According to TASK, H interstitial near the o-HfO₂(100)/a-SiO₂ interface (6.4 Å into the amorphous SiO2 from interface 1, bonded to 1 O at charge +1, bonded to 1 Si at charge -1) (remark: one site in one model; the H stays a proton, with its electrons on the stack's own atoms; its depth differs with its charge; the same calculation in HSE06 missed its lab check) has an effective correlation energy U (negative for negative-U behavior), charge state 0 of -0.49 eV.
At the HISS level, a Si vacancy near the interface of SiO2 on Si(001) under 1.5% biaxial tension (2.1 Å into the Si from interface 1, at a site bonded to 4 Si) (remark: one site in one model; the defect moves or rebonds away from this site; includes a wider rearrangement of the stack; its rebonding leaves an atom further out short of a bond; the same calculation in HSE06 missed its lab check) shows an effective correlation energy U (negative for negative-U behavior), charge state 0 of 0.43 eV.
At the HSE level, a carbon vacancy close to the interface between a SiO₂ overlayer and 4H-SiC(11̄00) (0.2 Å into the 4H-SiC from interface 1, at a site bonded to 1 O + 3 Si) (remark: one site in one model; the defect moves or rebonds away from this site; its rebonding leaves an atom further out short of a bond; this method missed its lab check) shows an effective correlation energy U (negative for negative-U behavior), charge state +1 of 1.76 eV and an effective correlation energy U (negative for negative-U behavior), charge state 0 of 2.32 eV.
At the HISS level, oxygen vacancy near the interface of (110)-oriented GaAs with HfO₂ (4.2 Å into the amorphous HfO2 from interface 1, the upper (110) face of GaAs against HfO2, at a site bonded to 4 Hf) (remark: one site in one model; includes a wider rearrangement of the stack; not converged with the cell's size; the same calculation in HSE06 missed its lab check) shows an effective correlation energy U (negative for negative-U behavior), charge state 0 of 1.35 eV.